C on Si's site with added F near the interface of SiO2 on the polar faces of 4H-SiC, 5.8 Å into the 4H-SiC from interface 1, the Si face, (0001), of 4H-SiC against SiO2 by TASK (remark: one site in one model; a metastable level in HSE06; includes a wider rearrangement of the stack; the same calculation in HSE06 missed its lab check) => position of the +3/+2 charge transition level relative to the valence-band maximum of 4H-SiC 0.86 eV, position of the +2/+1 charge transition level relative to the valence-band maximum of 4H-SiC 0.47 eV